[r²SCAN] monoclinic Sc6AlInN8 (P2): formation energy from the elements = -1.77 eV atom⁻¹
[r²SCAN] monoclinic Sc5AlN6 (P2/m): mean Sc–neighbor distance (6 nearest neighbors) = 2.235 Å